{"compound": "NaCl(100)/ZnAl2Te4(100)", "method": "r2SCAN+rVV10", "work of separation [J/m²]": 0.110, "shortest distance across [Å]": 3.35, "interface dipole [eV]": 0.0179}